{"compound": "Ga2SiTe", "space_group": "I-42d", "method": "hybrid DFT (HSE06)", "theoretical band gap [eV]": 1.44}
{"compound": "lead silicide PbSi7", "space_group": "P-43m", "method": "DFT (r2SCAN)", "formation energy [eV/atom]": 0.17}
{"compound": "intermetallic SmZn(211) surface", "space_group": "Pm-3m", "method": "DFT (r2SCAN)", "remark": "perhaps lowered by a distortion", "surface energy [J/m2]": 1.12}
{"compound": "AcOCl", "space_group": "P4/nmm", "method": "r2SCAN+rVV10", "density [g/cm³]": 7.26, "energy above competing phases [meV/atom]": -244, "cohesive energy [eV/atom]": 6.26, "measured": "density = 7.23 g/cm³ (PbFCl type, X-ray density from lattice constants, X-ray diffraction)"}
{"compound": "Na2GeSe3", "space_group": "P21/c", "method": "r2SCAN+rVV10", "magnetic moment [μB/atom]": 0.00}
{"compound": "palladium aluminum telluride Pd5AlTe", "space_group": "P4/mmm", "method": "DFT (r2SCAN)", "volume [Å³/atom]": 16.7}
{"compound": "intermetallic FeGa", "space_group": "P6/mmm", "method": "DFT (r2SCAN)", "bulk modulus [GPa]": 117}
{"compound": "Cu2AgAsS4", "space_group": "Pmn2_1", "method": "DFT (r2SCAN)", "density [g/cm³]": 4.67, "energy above competing phases [meV/atom]": 21, "cohesive energy [eV/atom]": 3.41}
{"compound": "intermetallic Zr2Sn", "space_group": "I4/mmm", "method": "DFT (r2SCAN)", "remark": "the magnetic order is undecided", "largest atomic moment [μB]": 0.26, "magnetisation [T]": 0.00, "size of the spin polarisation at Fermi level [%]": 0.00, "lead of parallel spins over the best other order [meV per magnetic atom]": -3}
{"compound": "sodium indium bromide NaInBr4", "space_group": "P2_12_12_1", "method": "DFT (r2SCAN)", "magnetic moment [μB/atom]": 0.00}
{"compound": "Tl2CrO4", "space_group": "Pnma", "system": "(001) surface, no spin", "method": "r2SCAN+rVV10", "ionization potential [eV]": 5.87}
{"compound": "FeB-type HfSi(001) surface", "method": "DFT (r2SCAN)", "surface energy [J/m2]": 1.99}